{"formula": "Al₂O₃ on InGaZn₄O₇ (both amorphous)", "case": "Al atom (bonded to 4 O at 1.68 to 1.77 Å; 3.4 Å from the defect's centre; 1.5 Å into the amorphous Al2O3 from the interface) at In on Al's site (charge 0; 0.9 Å into the amorphous Al2O3 from the interface) in a stack", "xc": "r2SCAN ΔSCF on HSE06 geometries", "remark": "atoms' shifts narrowly missed their lab check; one small model of the interface; the frozen core made Al's shifts 12% off in test molecules", "Al 2p core-level shift (CLS) referenced to the same atom in the defect-free cell [eV]": -0.27}